Calculated properties

HSE06 predicts that BaSrAsBr [R3m] has a theoretical band gap of 1.92 eV. r2SCAN predicts that Sr6Ir(CN2)2N3 [P21212] has a mean electron mass of 8.40 electron masses. r²SCAN+rVV10 predicts that La6IrP2S3 [C2/m] has a states at the Fermi level of 0.46 per eV per atom. r2SCAN gives Li3Mg2F7 [Cmc21] a field gradient Vzz (Mg) of 0.59 ×10²¹ V/m², a field gradient's asymmetry (Mg) of 0.53, a quadrupole coupling size (Mg) of 2.84 MHz and a highest NQR line (Mg) of 0.812 MHz. r2SCAN predicts that Ni4AuIn [F-43m] has a unscreened plasma energy of free electrons of 5.23 eV, a plasmonic quality −ε1/ε2 at 633 nm of 0.59, a sunlight absorbed by an opaque piece of 33 %, a daylight through a 10 nm film of 29 % and a mean interband ε2 from 800 to 2500 nm of 37. r2SCAN predicts that Sc3HfZn2 [P4/mmm] has a resistivity times mean free path along worst axis of 31.6 ×10⁻¹⁶ Ω m². r2SCAN gives Y6MgRh2 [Immm] a permittivity at 633 nm (ε1) of -3.0 and a permittivity at 633 nm (ε2) of 23. r²SCAN+U gives Cu2Mg(PO4)2 [C2] a field gradient Vzz (Mg) of -2.71 ×10²¹ V/m², a field gradient's asymmetry (Mg) of 0.23, a quadrupole coupling size (Mg) of 13.0 MHz and a highest NQR line (Mg) of 3.87 MHz.